Calculated properties

When a calcium substitutional on rhodium (Ca_Rh) in RhSi (rhodium silicide) in Pnma, #62 (chemical potentials bounded by the elemental phases or spontaneous vacancy formation, competing compounds not considered) is calculated with PBEsol on r²SCAN geometries (remark: not checked against measurements), the solution energy of Ca under Rh-rich conditions, relative to bulk Ca is 3.44 eV and the solution energy of Ca under Si-rich conditions, relative to bulk Ca is 1.67 eV. We ran r²SCAN+rVV10//rev-vdW-DF2 on a layer of adsorbed COD on the Rh(100) slab (1.16 nm² cell, cod: 1,5-cyclooctadiene) (remark: not checked against measurements; a forced packing, past saturation) and found that its coverage-averaged adsorption energy at 4.3/nm², per adsorbate, negative when stable is -0.79 eV. We ran LAK on r²SCAN geometries on an In atom (bonded to 5 O; 3.20 Å from the defect) at an O vacancy (charge +2; the missing O was bonded to 2 In and 1 Ga; nearest metals Ga at 2.1 Å, In at 2.3 Å, In at 3.2 Å, In at 3.2 Å and Zn at 4.0 Å) in amorphous InGaZnO4 of low density (4.75 g/cm³) (remark: such values missed their lab check, which had only other elements; a learned potential made the glass; includes a lasting rearrangement of the glass) and found that its quadrupole coupling constant C_Q of ¹¹⁵In is -252 MHz. We ran HSE06 on the titanium–fluorine complex (Ti_Hf–F_O) in HfZrO4 (HZO) in Pc, #7 (polar orthorhombic phase, Hf and Zr in alternate (001) planes, charge 0, spin 1/2, on the O site with 2 Hf and 1 Zr at a mean 2.11 Å, about C1 symmetry, nucleus: Hf with 7 O at 2.02 to 2.29 Å, 3.72 Å from the atom with the most spin) (remark: hardly checked against measurements for such a metal; the isotropic part lacks core polarization) and found that its ¹⁷⁷Hf Fermi contact hyperfine interaction is -0.89 MHz and its axial part (A∥ − A_iso)/2 of the ¹⁷⁷Hf hyperfine tensor is -0.11 MHz. When the addition of one C2H4NO2⁻ ligand to [Pb(C2H4NO2)(H2O)3]⁺ in water to form neutral [Pb(C2H4NO2)2] with loss of 3 H2O (ligand, in any protonation state: glycinate) is calculated with ωB97M-V/SMD//B3LYP-D4 with 12 explicit outer waters (remark: this method missed its lab check; the method's mean absolute error on like measurements is 2.5 log units), the log₁₀ K_bind (25 °C) is 2.6 and the standard free energy of reaction (ΔG°_r, 25 °C) is -14.7 kJ mol⁻¹. When the oxygen–nitrogen complex (O_i–N_i) in diamond cubic silicon in Fd-3m, #227 (total spin moment of 0 μB in the +1 charge state and 1 μB in the 0 charge state) is calculated with HISS (remark: one charge is never the lowest (negative U); from an extrapolated curve; such values missed their lab check), the relaxation energy in charge state 0, from the equilibrium geometry of charge state +1 is 0.45 eV. We ran RPBE//r²SCAN+rVV10 on the etch step (*N)2(*NH)Si(OH) + H2O(g) + NH3(g) → (*N)2Si(OH)2···*NH2 + NH3(g) (H2O adding across the Si-N back bond (to *NH), with NH3 as the proton's relay) on (0001)-oriented β-Si3N4 covered by NH2 and NH species at respective areal densities of 6.0 and 6.0 per nm² (in-plane cell area of 1.50 nm²) (remark: r2SCAN+rVV10 missed its lab check on barriers; a higher saddle may lie on the way; a lower path may exist; the saddle covers only a later part of the step; the saddle covers only part of the step) and found that its ΔE‡_rev (adsorbed products → TS) is 1.22 eV. When [Ge(HPO4)(H2PO4)(OH)3(H2O)]²⁻(aq) (octahedral, singlet, ligand bound by 2 phosphoryl O, protonated at phosphoryl O ×3; ligand, in any protonation state: phosphate) is calculated with B3LYP-D4/C-PCM with 12 explicit outer waters, the mean length of the Ge–O bonds to the ligand's phosphoryl donors is 1.913 angstrom, the mean germanium–oxygen distance for coordinated OH⁻ is 1.870 angstrom, the average Ge–OH₂ bond length is 2.030 angstrom, the nHB donated to outer-shell waters is 3 and the count of accepted hydrogen bonds from outer-sphere water is 12. When gaseous GaHI2 (name: hydridodiiodogallium) is calculated with G0W0@ωB97X-D3(BJ)//ωB97X-D3(BJ) (remark: not checked against measurements), the electron binding energy of occupied level 8, numbered downward from the highest with degenerate levels taken together is 20.9 eV, the electron binding energy of occupied level 9, numbered downward from the highest with degenerate levels taken together is 21.6 eV and the electron binding energy of occupied level 10, numbered downward from the highest with degenerate levels taken together is 27.5 eV. We ran r²SCAN+rVV10 on rev-vdW-DF2 geometries on an ordered monolayer of the carboxylic acid C3H6O2 (R-COOH → RCOO* + ½ H2, R = ethyl) on adsorbate-free Ir(111) surface (surface density 4.49 molecules per nm², 2 in each cell) (remark: not checked against measurements) and found that its work function Φ of the uncoated substrate is 5.64 eV. We ran PBEsol on HSE06 geometries on the lithium–carbon complex (Li_i–C_O) in alpha-quartz silica in P3221, #154 (0 charge state, S = 1/2, symmetry close to C1) and found that its total net spin on carbon atoms is 0.77 electrons, its total net spin on lithium atoms is 0.00 electrons, its total net spin on oxygen atoms is 0.17 electrons and its total net spin on silicon atoms is 0.05 electrons. We ran HISS on Al at the Si site near the Si3N4-on-Al0.25Ga0.75N polar-face interfaces (2.6 Å into a-Si3N4 from interface 1, where Si3N4 meets the metal-polar (0001) face of Al0.25Ga0.75N, site with 4 bonds to N) (remark: one site in one model; shallow levels aren't counted; the defect moves or rebonds away from this site; a charge that is stable in HSE06 wasn't tried in r2SCAN) and found that its stable charge state q at EF = EV (Al0.25Ga0.75N) is 2 e and its charge state with the lowest formation energy for EF at the CBM of Al0.25Ga0.75N is -1 e. When the reactant complex of the gas-phase abstraction Ti(CH3)2Cp2 + NH2 → Ti(CH2)(CH3)Cp2 + NH3 (doublet) is calculated with PW6B95-D3(BJ)//ωB97X-D3(BJ) (remark: not checked against measurements), the H − H(separated reactants) at 298 K is -7.3 kJ mol⁻¹. We ran LAK on r²SCAN geometries on an H atom (neighbours Zn at 1.63 Å (which has 3 O), Zn at 1.66 Å (3 O); nearest O at 2.32 and 2.59 Å) at an O vacancy with one H 3.4 Å away (charge -1; as H on metal; the missing O was bonded to 4 Zn; the metals nearest to the vacant site are In at 1.8 Å, Zn at 1.9 Å, Zn at 1.9 Å, Zn at 2.7 Å and Zn at 3.1 Å) in amorphous indium zinc oxide with an atomic In:Zn ratio of 1:3 (remark: such values missed their lab check, which had only other elements; a learned potential made the glass; it may ionize in a larger cell; metals trap two of the electrons, and in HSE06 such forms are almost never as stable as charge +1) and found that its quadrupolar coupling C_Q(²H) is 0.075 MHz and its asymmetry parameter η of the electric field gradient tensor is 0.44. When a substitutional tungsten atom (W_Ge) in diamond-cubic germanium (at the measured lattice, charge -1, spin 1/2, about D2d symmetry, nucleus: Ge with 1 W at 2.45 Å and 3 Ge at 2.45 to 2.46 Å, 2.45 Å from the atom with the most spin, mean of 4 alike) is calculated with HSE06, the spin density integrated over the atom's Voronoi cell is 0.006 electrons, the s-orbital spin population in the atom's PAW sphere is -0.006 electrons, the p-orbital spin population in the atom's PAW sphere is -0.016 electrons and the integrated d spin density inside the atomic PAW sphere is 0.008 electrons. When the zinc–titanium complex (Zn_Al–Ti_Al) in w-aluminum nitride (charge -1, spin 1/2, about Cs symmetry, nucleus: Al with 4 N at 1.85 to 1.90 Å, 3.19 Å from the atom with the most spin, mean of 2 alike) is calculated with r²SCAN on HSE06 geometries (remark: the sign means little, as η is near 1), the e²qQ/h of ²⁷Al is 2.22 MHz. When the gas-phase silylation ReCl5 + SiHCl3 → Re(SiCl3)Cl4 + HCl is calculated with ωB97X-D3(BJ) (remark: an atom bridges the metal and another atom in the product), the distance between the newly bonded Re and Si atoms in the first product is 2.43 angstrom, the Re-Si Mayer BO (bond formed, product 1) is 0.90 and the net atomic charge of Re in the first product by Hirshfeld partitioning is 0.31 e. When an H atom (neighbours Zn at 1.71 Å (which has 3 O), Zn at 1.73 Å (3 O), Zn at 2.08 Å (4 O); nearest O at 2.72 and 2.88 Å) at an O vacancy holding one H (charge -1; as H on metal; the missing O was bonded to 4 Zn; nearest metals Zn at 1.8 Å, Zn at 1.9 Å, Zn at 2.1 Å, Zn at 2.1 Å and Ga at 3.5 Å) in amorphous InGaZnO_x (In/Ga/Zn molar ratio 5/1/6) is calculated with HSE06 on r²SCAN geometries (remark: such values missed their lab check, which had only other elements; a learned potential made the glass; it may ionize in a larger cell; metals trap two of the electrons, and in HSE06 such forms are almost never as stable as charge +1; the sign means little, as η is near 1), the quadrupolar coupling C_Q(²H) is -0.043 MHz and the asymmetry parameter η of the electric field gradient tensor is 0.94. We ran PBEsol ΔSCF on r²SCAN+rVV10 geometries on a C atom (bonded to H, 2 C and Mo; C-C 1.47 to 1.48 Å, C-Mo 2.23 Å) of intact adsorbed Mo(C6H6)2 on bare Ru(0001) slab (adsorbate coverage of 0.99 per nm²) (remark: not checked against measurements; partly dissociated, with a bond stretched by over 18%; at best metastable, as a reacted form is lower) and found that its core-level C 1s binding-energy shift (relative to C bonded to H, 2 C and Mo in gaseous Mo(C6H6)2, after adding the adsorbate-free surface's work function) is -1.06 eV. When an O atom (of a hydroxyl; neighbours Zn at 2.08 Å (which has 4 O), Zn at 2.08 Å (5 O), In at 2.18 Å (5 O); H at 0.988 Å; 0.99 Å from the defect) at interstitial H (charge +1; as a hydroxyl; nearest metals Zn at 2.5 Å, Zn at 2.6 Å, Ga at 2.7 Å, In at 2.7 Å and In at 2.9 Å) in amorphous InGaZnO_x (In/Ga/Zn molar ratio 2/2/1) (broadened by 1 eV, energy scale aligned to the experimental peak of ZnO) is calculated with r²SCAN with half a core hole (remark: not checked against measurements; a learned potential made the glass), the peak absorption cross section at the oxygen K edge (1st peak out of 3) is 1.00 Mb, the O K-edge XAS intensity at the top of peak 2 of 3 (as a cross section) is 1.17 Mb and the σ_abs at the 3rd of 3 O K-edge peaks is 1.19 Mb. When a Ga atom (with a share of the trapped electrons; neighbours O at 1.85, 1.96 and 2.06 Å; nearest metal Ga at 2.49 Å; 1.22 Å from the defect) at an O vacancy (charge 0; the missing O was bonded to 2 Ga and 2 Zn; nearest metals Ga at 1.2 Å, Ga at 1.6 Å, Zn at 2.4 Å, Zn at 2.4 Å and Zn at 3.4 Å) in amorphous gallium zinc oxide with an atomic Ga:Zn ratio of 1:1 is calculated with r2SCAN (remark: such values missed their lab check; a learned potential made the glass; the sign means little, as η is near 1), the ⁷¹Ga quadrupole coupling constant (C_Q) is 23.7 MHz and the asymmetry parameter η of the electric field gradient tensor is 0.97. When a vacancy of Ga next to interstitial F in wurtzite GaN in P63mc (net spin 1 μB at charge -1 and 0 μB at charge -2) is calculated with r2SCAN (remark: the spin is unsure; this method missed its lab check), the (−/2−) charge transition level above the VBM is 1.50 eV and the (−/2−) charge transition level below the CBM is 0.86 eV. We ran rev-vdW-DF2 on r²SCAN+rVV10 geometries on one Mg atom on free-standing monolayer 1H-MoTe2 with two Te vacancies, one in each face and as close as they can be (remark: not checked against measurements; may not be converged; assumes that the spin changes freely; leaving the opening costs more) and found that its through-sheet diffusion barrier from where the atom lands is 0.94 eV. When the fourth transition state in the aqueous cleavage of the In-O bond of In(OH)2(H2O)-OSi(OH)3 (a cluster model of a silicate of In) by HF2⁻ (3 further explicit waters, etchant at 1 mol/L, a path on which the metal first binds the new group; at this point: In-O breaks) is calculated with B3LYP-D4/C-PCM, the In-O bond distance (bond to the leaving group) is 3.124 angstrom and the unsigned wavenumber of the imaginary mode is 55 1/cm. We ran optB88-vdW//rev-vdW-DF2 on Al(CH3)2* on Al/Sc-terminated Al3Sc(111) bearing 2.5 pre-adsorbed N,N′-dimethylacetamidinate (Me-amd) ligands per nm² (2.03 nm² cell, Me-amd: N,N'-dimethylacetamidinate) (remark: the same calculation in rev-vdW-DF2 missed its lab check on clean surfaces) and found that its formation energy referenced to solid Al and gas-phase CH4 and H2 is 0.06 eV. When the gas-phase dissociative electron attachment e⁻ + Zr(NCO)(NMe2)3 → Zr(NCO)(NMe2)2⁻ + NMe2 is calculated with B2GP-PLYP-D3(BJ)//ωB97X-D3(BJ) (remark: not checked against measurements), the 0 K thermochemical threshold energy is 3.47 eV. We ran PBEsol on r²SCAN geometries on Re on W's site in amorphous WSi2 (mean over sites) (remark: not checked against measurements; a learned potential made the glass) and found that its ΔE_sub, reference: bulk Re, bulk W is -0.21 eV. We ran rev-vdW-DF2 on the reaction HfH(NH2)CpCl2* → HfH(NH2)CpCl* + Cl* on Hf/N-terminated HfN(100) (remark: this method missed its lab check) and found that its activation barrier relative to the adsorbed reactant is 0.28 eV. When the gas-phase TS for protolytic formation of Ir(OOH)Cl2 from IrCl3 and H2O2 with release of HCl (reaction path with spin multiplicity 3) is calculated with ωB97X-D3(BJ), the incipient H–Cl bond distance is 1.41 angstrom and the MBO of the forming H–Cl bond is 0.72. We ran r²SCAN+rVV10//rev-vdW-DF2 on the reaction MoH2Cp2* + H* → MoH2(Cp)* + CpH* on Mo(110) (remark: this method puts whole depositions too far uphill; an adsorbate's ring lies on the surface, and has nearly left its metal) and found that its reaction energy at infinite separation of the adsorbed species is 0.35 eV. When a self-supporting film (orientation (001), thickness 2.95 nm) of NbAs (niobium arsenide) in I41md, #109 (20-atomic-layer asymmetric slab, ordered H adsorption on the Nb-terminated top side at 8.3 × 10¹⁴ atoms/cm², 300 K, conduction along the high-conductance in-plane <100> axis) is calculated with PBEsol on rescaled r²SCAN geometries (remark: not checked against measurements; functionals differ widely on its moments), the ballistic Landauer conductance per width is 9.55 G₀/nm, the conductance per unit cross-section in the ballistic limit is 0.253 ×10¹⁵ S/m², the specific ballistic conductance (G/A) divided by its bulk value is 4.66, the CRTA conductivity divided by the bulk value at identical τ is 3.60 and the ballistic conductance relative to the clean film along the same crystal direction is 1.06. We ran r2SCAN on a Ga atom (bonded to 5 O; 3.35 Å from the defect) at an O vacancy holding two H (charge 0; as two H on metals; the missing O was bonded to 2 In, 1 Ga and 1 Zn; nearest metals Zn at 2.1 Å, In at 2.2 Å, Ga at 2.3 Å, In at 2.4 Å and In at 3.3 Å) in amorphous InGaZnO_x (In/Ga/Zn molar ratio 1/2/1) (remark: not checked against measurements; a learned potential made the glass; with the core hole its sign may differ) and found that its initial-state Ga 1s binding energy relative to the average for gallium in the defect-free film is -0.11 eV and its initial-state ΔBE(Ga 1s) vs. the same atom without the defect is -0.16 eV.